| Formula | Symmetry | Theory | Remark | Energy of mixing from Nb3Pb and Nb3In in the Pm-3n structure [meV/atom] |
|---|---|---|---|---|
| In1 Nb6 Pb1 | Pm3̄ | WC | doubtful: it includes the strain energy of another functional's geometry | 2.330 |